Q: What does PBEsol give for HfAu in P4/nmm?
A: The ΔH_f is -0.57 eV/atom.

Task: estimate the PBEsol+D3 result for Mg5Se2STe2 in Cm, monoclinic (remark: doubtful: it includes the strain energy of another functional's geometry).
Answer: ΔH_f -1.08 eV/atom

Task: estimate the WC result for BiLi2Rb2Cs2Sb in Pm, monoclinic.
Answer: electron effective mass m* 0.15 m_e

Q: What does MACE-MPA-0 (machine-learned potential) give for HfZn6O8 in Fm-3m, cubic (remark: without LO-TO splitting)?
A: The highest Γ-point phonon frequency is 622 cm^-1.